Simulation summary

* splitting of a free GeCl$_4$(NH$_3$) molecule into neutral GeCl$_3$(NH$_3$) and Cl fragments: B2GP-PLYP-D3(BJ)//ωB97X-D3(BJ) (remark: not checked against measurements) bond strength (BDE, 0 K) 3.37 eV
* gas-phase dissociation AlH(NEtMe2) → AlH + NEtMe2: ωB97M-V//ωB97X-D3(BJ) (remark: not checked against measurements) bond strength (BDE, 0 K) 0.69 eV